Computed values

Task: estimate the r2SCAN+rVV10 result for monolayer HfS2 on a polar monolayer of CuBiP2S6 (√3×√3 on 1×1 cells, rotated by 30°, the polar layer strained to fit, the polar layer's dipole away from HfS2, which lies on its side without the Cu) (remark: not checked against measurements).
Answer: valence-band offset ΔE$_{v}$ (HfS$_{2}$ minus polar layer) -0.335 eV, valence band edge E$_{v}$ of HfS$_{2}$ referenced to the vacuum level beneath the polar layer -6.409 eV, CBM offset ΔE$_{CBM}$ of HfS$_{2}$ referenced to the polar layer -1.044 eV and E$_{CB}$ of HfS$_{2}$ on the vacuum scale (zero in the vacuum beneath the polar layer) -4.786 eV

Q: What does rev-vdW-DF2 with spin-orbit coupling give for a single ZrS$_{2}$ sheet on a polar monolayer In$_{2}$Te$_{3}$ substrate of the α-In$_{2}$Se$_{3}$ structure type (2×2/√3×√3 interface, twist θ = 30°, polar sheet strained to commensurability, its P away from ZrS$_{2}$, contact on its CN = 6 side) (remark: not checked against measurements; rough, as the gap is nearly or fully closed)?
A: The valence-band offset ΔE$_{v}$ (ZrS$_{2}$ minus polar layer) is -1.017 eV, the valence band edge E$_{v}$ of ZrS$_{2}$ referenced to the vacuum level beneath the polar layer is -5.437 eV, the CBM offset ΔE$_{CBM}$ of ZrS$_{2}$ referenced to the polar layer is -0.282 eV and the E$_{CB}$ of ZrS$_{2}$ on the vacuum scale (zero in the vacuum beneath the polar layer) is -4.378 eV.

Q: What does rev-vdW-DF2 give for single-layer HfS$_{2}$ stacked on polar single-layer CuGaP$_{2}$Se$_{6}$ (HfS$_{2}$(√3×√3)/polar layer(1×1), interlayer twist 30°, polar layer strained to commensurability, its Cu-free face at the interface, its dipole away from the interface) (remark: not checked against measurements)?
A: The valence-band offset ΔE$_{v}$ (HfS$_{2}$ minus polar layer) is -0.704 eV, the valence band edge E$_{v}$ of HfS$_{2}$ referenced to the vacuum level beneath the polar layer is -6.123 eV, the CBM offset ΔE$_{CBM}$ of HfS$_{2}$ referenced to the polar layer is -0.381 eV and the E$_{CB}$ of HfS$_{2}$ on the vacuum scale (zero in the vacuum beneath the polar layer) is -4.938 eV.